r2SCAN+rVV10 gives Rb2AgAlSb2 (Ibam) a signed distance to the hull of all other phases (positive above) of 5 meV per atom.

r2SCAN+D3 predicts that RhPt2 (P-3m1) has a volume of 14.7 Å³/atom.

r2SCAN gives TbNiGeH2 (P63/mmc) an electrical resistivity due to phonon scattering at 300 K in the direction of highest conductivity, calculated with r²SCAN of 10.27 μΩ-cm, a r2SCAN electrical resistivity anisotropy ratio (max/min) of 1.75, a phonon-limited resistivity at 77 K from the Ziman formula (r2SCAN) of 2.13 μΩ-cm, a phonon-limited TCR at 300 K of 0.408 % per K, a r2SCAN Drude scattering time τ at 300 K of 15.8 fs and an intraband plasma energy at the r2SCAN level of 4.64 eV.

HSE06 predicts that Rb3Ag2GaS4 (Pna21) has a calculated direct band gap of 3.07 eV.